Calculated properties

Calculations on an O atom (neighbours Ga at 1.83 Å (which has 4 O), Zn at 2.06 Å (4 O), In at 2.07 Å (5 O); 3.84 Å from the defect) at an O vacancy holding one H (charge -1; as H on metal; the missing O was bonded to 3 In; nearest metals In at 1.9 Å, In at 2.2 Å, In at 2.2 Å, Zn at 3.5 Å and Zn at 3.5 Å) in amorphous In-Ga-Zn oxide (In:Ga:Zn = 3:1:2) with r2SCAN meta-GGA (remark: not checked against measurements; a learned potential made the glass; it may ionize in a larger cell; metals trap two of the electrons, and in HSE06 such forms are almost never as stable as charge +1; includes a lasting rearrangement of the glass; without the cell's charged background, about 0.2 eV higher per unit of positive charge; with the core hole its sign may differ) yield an initial-state O 1s core-level binding energy shift relative to the O average in the defect-free film of -0.04 eV and an O 1s BE shift (initial state only, same atom, defective minus pristine) of -0.24 eV. With optB88-vdW//rev-vdW-DF2, we obtain for H loss from Si3H8* to give SiH3SiHSiH3* and H* on the Si-terminated (111) facet of NiSi2 already carrying 15.6 Ni adatoms per nm² (slab area 1.15 × 10⁻¹⁴ cm² per cell) (remark: the same calculation in rev-vdW-DF2 missed its lab check on clean surfaces' barriers; the surface itself rearranges; an adsorbate has partly split; an adsorbed state may be short-lived; the barrier may be far too high, as the path may not begin at the reactant's lowest pose; the top lies below the separated reactants or products) an E_TS − E(separately adsorbed products) of -0.24 eV. With r2SCAN meta-GGA, we obtain for a Si dangling bond (backed by three N) with the Si replaced by Sb, near the interface of Si3N4 on the polar faces of GaN (amorphous Si3N4 on GaN(000-1) (N face), interface no. 2, 5.1 Å from the interface into the Si3N4) (remark: one site in one model; shallow levels aren't counted; the carrier is trapped on other atoms nearby) a q(E_F = E_VBM), GaN of 1 e and a stable charge state at the CBM of GaN of -1 e. With HSE06 on r2SCAN+rVV10 geometries, we obtain for a free-standing (100) film of 6 cation layers cut from non-polar orthorhombic (Pbcn) ZrO2 (indexed on a 5.0 × 5.6 × 5.2 Å cell, bare) (remark: not checked against measurements; the Pbcn crystal isn't quite a minimum; it may have no barrier to the lower form; only metastable; the k-mesh can miss a band edge) an E_vac − E_VBM averaged over both surfaces of 7.78 eV and an electron affinity averaged over both surfaces of 2.98 eV. Calculations on a free-standing (-111) film of 6 cation layers cut from monoclinic (P21/c) Hf0.5Zr0.5O2 (Hf and Zr in alternate planes, bare, doped with 2 Sc for Hf and 1 O vacancy per 44 Å² cell, dopants in the second cation layer) with r2SCAN+rVV10 (remark: not checked against measurements; includes a move of the O vacancy to the surface; the k-mesh can miss a band edge) yield a depth of the valence band maximum below the vacuum level of the face near the dopants of 6.14 eV, an energy from the valence band maximum to the vacuum level at the far face of 6.82 eV, a surface electron affinity on the side of the slab closer to the dopants of 2.26 eV, an electron affinity of the far surface of 2.94 eV and a computed band-gap energy (counting any surface states) of 3.88 eV. With LAK ΔSCF on r2SCAN geometries, we obtain for an added C atom (bonded to 1 Al at 2.01 Å, 2 Hf at 2.11 to 2.20 Å and 2 Ti at 2.19 to 2.59 Å; 1.5 Å outside the electrode's outer plane) at C on O's site (1.5 Å outside the electrode's outer plane) in a stack of monoclinic HfO2(001) between Ti3AlC(001) electrodes (remark: atoms' shifts narrowly missed their lab check; one small model of the interface; atoms move off their sites; the stack's own moments are left out) a C 1s BE (vs. E_F, calibrated to one measured line) of 282.17 eV and a C 1s core-electron binding energy (CEBE) minus its mean inside the electrode without the defect of 0.17 eV. With r2SCAN meta-GGA, we obtain for the C(Si)–Si(C) center in 4H-carborundum (4H polytype, charge +1, Cs symmetry, local vibrational mode: the 4th highest of 5, mostly of atoms other than the defect's C and Si, in a phonon gap) (remark: its lab check passed, but had no case like this) a harmonic wavenumber ν̃ of 698 cm-1, a harmonic frequency with ¹³C substituted for ¹²C at the defect C atom of 696 cm-1 and a harmonic wavenumber for ¹²C → ¹³C substitution at a site 1.67 Å from the C atom of the defect of 691 cm-1. With PBEsol + harmonic transition-state theory on rescaled r2SCAN geometries and vibrations, we obtain for migration of the Br interstitial in AlOs [No. 221] (remark: not checked against measurements; the small cell strains the interstitial, raising its energy; the small cell strains the saddle, raising its energy; most of the impurity would be trapped at vacancies, so a measured diffusivity would be lower) a base-10 logarithm of the diffusivity D (m²/s) at 100 °C of -20.4, a base-10 logarithm of the diffusivity D (m²/s) at 400 °C of -14.2, a base-10 logarithm of the diffusivity D (m²/s) at 800 °C of -11.3, a diffusion E_a (local Arrhenius slope, 400 °C) of 1.03 eV and a log10 of the diffusion pre-exponential factor D_0 (m²/s) at 400 °C of -6.4.